According to BEEF-vdW on rescaled rev-vdW-DF2 geometries, P diffusion from a deeper to a shallower site at Co/Si-terminated CoSi2(110) (1.2 P/nm², subsurface (≤ 2.15 Å deep) → surface, most stable site of each) (remark: not checked against measurements; the saddle leads to a state with a displaced host atom; not the effective barrier, as the route passes a lower minimum that would trap the atom) has a transition-state energy relative to the initial state, excluding zero-point energy of 0.10 eV.